* Hf6CN5 (R-3, rhombohedral), C_N^× center (site 2 of 3), 48-atom cell, from the pure elements: PET-OMAD-S (machine-learned potential) defect formation enthalpy ΔH_f 2.2 eV
* Sc2TiPt9 (P4/mmm, tetragonal), Vac_Sc^× center, 24-atom cell, from the pure elements: PBEsol defect formation enthalpy ΔH_f 5.4 eV